Ag1 H4 K2 Tl1 (space group Imm2, orthorhombic); DFT (PBEsol) (remark: doubtful: the cell and its end members may not have kept one structure); excess enthalpy over a mechanical mixture of Imm2 Tl<sub>3</sub>AgH<sub>4</sub> and Imm2 K<sub>3</sub>AgH<sub>4</sub>: -103.5 meV per atom